First-principles data

RuTi3 [Fm-3m], (110) face, 11.0 Å thick film by PBEsol → net magnetization 0.2 μ_B/atom
ZnSnO2 [P-1], (001) face, 22.2 Å thick film by PBEsol → valence band maximum below the vacuum level 5.3 eV
CuPt7 [Fm-3m], copper-site tin (Sn_Cu), 1 out of 4 by r2SCAN+SOC (remark: doubtful) → average DOS within approximately ±0.4 eV of the Fermi level 1.016 states/eV per atom
SnZnAg2S4 [I-42m], silver-site tantalum (Ta_Ag), 1 out of 10 by PBEsol → calculated widest band gap in the vicinity of the Fermi level 0.231 eV, calculated HOMO-LUMO gap 0.231 eV
ZrAg3NaSe4 [P-43m], sodium-site lead (Pb_Na), 1 out of 4 by HSE06 → calculated widest band gap in the vicinity of the Fermi level 2.249 eV, calculated HOMO-LUMO gap 0.000 eV
Sn2FeLiO6 [C2/c], (001) face, 11.0 Å thick film by HSE06 (remark: not the ground state) → EA 4.9 eV
PbFrCO3F [P-6m2] by PBEsol → lowest zone-center optical phonon frequency (negative if imaginary) -102.6 1/cm
ZrCo2Si2 [I4/mmm], cobalt-site hafnium (Hf_Co), 1 out of 10 by LDA (remark: doubtful: it includes the strain energy of another functional's geometry) → substitutional energy 2.3 eV
ScCsS2 [R3m] by PBEsol → formation energy -1.8 eV/atom
SnGe2 [I-4m2] by HSE06 → average DOS within approximately ±0.2 eV of the Fermi level 0.008 states/eV per atom
Ga4InN4Sb [Cm] by r2SCAN → volume per atom 15 Å^3/atom
anti-bixbyite Mg3N2, magnesium-site tin (Sn_Mg), 1 out of 24 by MS-PBEl (remark: doubtful: it includes the strain energy of another functional's geometry) → substitutional energy 3.3 eV
Sn2In3PdCa3 [P-62m], (10-10) face, 19.6 Å thick film by r2SCAN+D3(BJ)-ATM (remark: doubtful) → average DOS within approximately ±0.2 eV of the Fermi level 0.424 states/eV per atom
HfS2, Nb substituting for Hf in a sheet, 1 in 16 by r2SCAN → electron work function 5.6 eV
Ga4CuY5 [P4/mmm], (101) face, 13.7 Å thick film by SG4 → average DOS within approximately ±0.2 eV of the Fermi level 0.719 states/eV per atom
Al3CuNi3Pt [P4mm], platinum-site silver (Ag_Pt), 1 out of 4 by rev-vdW-DF2 → average DOS within approximately ±0.4 eV of the Fermi level 0.408 states/eV per atom
Sc3Te2Se2 [C2/m], (001) surface, 13.6 Å film by PBEsol → average DOS within approximately ±0.2 eV of the Fermi level 0.340 states/eV per atom
AgSr2 [I4/mcm], (101) face, 13.2 Å thick film by HSE12s → average DOS within approximately ±0.2 eV of the Fermi level 0.731 states/eV per atom
CuZn3Mg2Sr2Si4 [Cm] by HSE06 → average DOS within approximately ±0.4 eV of the Fermi level 0.231 states/eV per atom, enthalpy of mixing ΔH_mix from the P-3m1 end members SrMgZn2Si2 and SrMgCu2Si2 0.484 meV atom⁻¹
MgB$_7$ [Imma], Zn incorporated on the B sublattice (site 1 of 5), 1 in 28 by HSE06 (remark: doubtful: it includes the strain energy of another functional's geometry) → substitutional energy 4.4 eV
cubic Mg2Ge, magnesium-site nickel (Ni_Mg), 1 out of 32 by r2SCAN → a-axis lattice constant 6.342 Å, mean dopant–neighbour distance over the 4 closest atoms 2.663 Å, change in cell volume per atom -1.157 %
Cu4NiCo5 [P3m1], cobalt-site iridium (Ir_Co) (site 1 of 5), dopant: Ir, 20% by r2SCAN (remark: doubtful) → lattice constant c 20.75 Å, change in cell volume per atom 5.107 %
Mg3Cd2Zn3O8 [Pm], In substituting for Zn (site 3 of 3), 1 in 6 by PBEsol → substitutional energy 0.2 eV
Zr2N2O [I4/mmm] by r2SCAN+D3(BJ)-ATM (remark: doubtful) → hole conductivity effective mass (directional harmonic mean) 0.754 m_e